DFT results

CrBiS$_2$ in R-3m was studied in HSE06, where its maximum site-projected spin moment equals 2.957 Bohr magnetons.
Ba2UCuO6 in I4/mmm was studied in r2SCAN, where its maximum site-projected spin moment equals 0.647 Bohr magnetons.
Within PBEsol+SOC, KIrF$_6$ (potassium hexafluoroiridate(V)) in R-3m is found to have a maximum site-projected spin moment of 0.598 Bohr magnetons and a maximum absolute site-resolved orbital moment m$_{orb}$ of 0.205 Bohr magnetons.
Within HSE06, AmI3 in P63/m is found to have a maximum site-projected spin moment of 6.078 Bohr magnetons.
La$_3$FeAl$_2$O$_9$ in Cmmm (-0.8% uniaxial deformation along [010]) was studied in r2SCAN, where its maximum site-projected spin moment equals 4.124 Bohr magnetons, its strain energy E$_s$ equals 0.804 meV per atom and its σ$_{uniaxial}$ (tensile > 0) equals -2.644 GPa.
MnAl2TiO6 in R3 was studied in r2SCAN (remark: not the ground state), where its maximum site-projected spin moment equals 4.217 Bohr magnetons.
Within r2SCAN, Ag$_2$MnGeS$_4$ in I-4 (up-up-down magnetic order) is found to have a maximum site-projected spin moment of 4.325 Bohr magnetons and an E − E(FM start) of -4.911 meV per Mn atom.
Zn$_2$CrO$_4$ in C2/c (at the lattice parameters of Zn$_2$WO$_4$) was studied in PBEsol, where its maximum site-projected spin moment equals 1.714 Bohr magnetons.